Computed values

Q: What does r2SCAN meta-GGA give for Sn2Ni9S2 in I-4m2, tetragonal?
A: The Bader volume averaged over Ni sites is 11.6 Å3, the Bader volume averaged over Sn sites is 14.9 Å3 and the Bader volume averaged over S sites is 16.9 Å3.

Q: What does r2SCAN meta-GGA give for Cr7Zr6 in C2/m, monoclinic?
A: The Bader volume averaged over Zr sites is 18.6 Å3 and the Bader volume averaged over Cr sites is 17.9 Å3.

Q: What does r2SCAN meta-GGA give for Ga4CuCoSc2 in Amm2, orthorhombic?
A: The Bader volume averaged over Sc sites is 11.3 Å3, the Bader volume averaged over Co sites is 15.8 Å3, the Bader volume averaged over Cu sites is 15.8 Å3 and the Bader volume averaged over Ga sites is 17.4 Å3.

Q: What does r2SCAN+rVV10 give for niobium diselenide in R-3m, rhombohedral?
A: The Bader volume averaged over Nb sites is 13.4 Å3 and the Bader volume averaged over Se sites is 27.1 Å3.